Crystal & Symmetry & Functional & Crystal density [g/cm^3] & Mean nearest-neighbor separation [Å] & Length of lattice vector a [Å] & Cell parameter along the c axis [Å] & Mean bond length between the Zn site and its 6 nearest neighbours [Å] \\
\hline
Fe3ZnGe2 & P6/mmm & GGA-PBEsol & 7.510 & 2.436 & 4.964 & 3.918 & 2.482 \\